Compound & Symmetry & Case & Functional & Calculated bandgap [eV] \\
\hline
normal spinel Ga₂MnO₄ & - & - & DFT-HSE06 & 3.13 \\
Al₄In₂PAs₅ & Cm & on the lattice of Ga2Al4PAs5 & HSE06@PBE & 2.17 \\